Simulation summary

When one H2 molecule in organosilicate glass (SiCOH) with two methyl groups to three Si (modelled as Si27C18O45H54) (at one cell's bottleneck, centred 1.58 Å from the nearest atom of the undisturbed glass, closest contact H to H 2.11 Å) is calculated with r2SCAN+rVV10 (remark: not checked against measurements; the glass is a bond-switching model), the barrier to permeation (highest point of the easiest path through the glass, relative to the free gas) is 0.06 eV, the barrier to diffusion (highest point of the easiest path through the glass, relative to the lowest site) is 0.17 eV and the zero-point correction to the barrier to permeation is 0.07 eV.
When the C interstitial near the SiO2/4H-SiC(1-100) interface (0.1 Å into the amorphous SiO2 from interface 1, bonded to 1 C + 1 O + 1 Si at charge +2, bonded to 1 C + 3 Si at charge -2) is calculated with HSE06 (remark: one site in one model; includes a wider rearrangement of the stack; this method missed its lab check; includes rebonding), the mass-weighted displacement ΔQ between the charge states (+2/0) is 16.9 amu^½ Å.